Calculated properties

Co2NiSi6 (P-3m1), (11-20) surface plane, 7.5 Å film by PBEsol -> density of states within about 0.2 eV of the Fermi level 0.531 states/eV per atom
HfTaNbC3 (Imm2) by r2SCAN+D3(BJ) -> density of states within about 0.2 eV of the Fermi level 0.277 states/eV per atom
TiS2 (titanium(IV) sulfide) (P-3m1), 2D sheet, 3 layers by r2SCAN (remark: doubtful) -> density of states within about 0.2 eV of the Fermi level 0.074 states/eV per atom
BiSn (I-4m2), (100) surface plane, 18.6 Å film by PBEsol (remark: doubtful) -> density of states within about 0.2 eV of the Fermi level 0.492 states/eV per atom
PdSeTe (P3m1), (11-20) surface plane, 7.8 Å film by PBEsol -> density of states within about 0.2 eV of the Fermi level 0.553 states/eV per atom
Mn2FeNi (P4/mmm) by LDA -> density of states within about 0.2 eV of the Fermi level 1.331 states/eV per atom, mean Fermi velocity 2.075 10⁵ m/s, spin polarisation near the Fermi level 14.92 %, largest spin moment on one atom 2.422 μB
CPTiW (R3m), (11-20) surface plane, 7.8 Å film by r2SCAN -> density of states within about 0.2 eV of the Fermi level 0.485 states/eV per atom
Pd (palladium), (110) surface plane, 11.1 Å film by PBE -> density of states within about 0.2 eV of the Fermi level 2.317 states/eV per atom